[GGA-PBE] sodium cyanate [Pnma]: bulk modulus = 9 GPa
[r²SCAN+rVV10] thallium(I) orthovanadate [Imm2]: bulk modulus = 34 GPa
[r²SCAN] V3Re3FeSi [R3m]: bulk modulus = 256 GPa
[r²SCAN] C2RuU2 [I4/mmm]: bulk modulus = 184 GPa
[r²SCAN] CsO7Ta2Y [P4/mmm]: bulk modulus = 85 GPa
[r²SCAN] Li2N2Sn [P-3m1]: bulk modulus = 127 GPa
[GGA-PBE] Tm2Ag5In [I41/amd], no spin: bulk modulus = 79 GPa
[GGA-PBE] Be2H2Ti [P6/mmm]: bulk modulus = 134 GPa
[r²SCAN] P4TaV3 [P-3m1]: bulk modulus = 183 GPa
[GGA-PBE] CuHf2Zr2 [I4/mmm], treated as non-magnetic: bulk modulus = 101 GPa
[r²SCAN+U] F6HfV [R-3]: bulk modulus = 7 GPa
[r²SCAN] Na2BrCl3 [C2/m]: bulk modulus = 18 GPa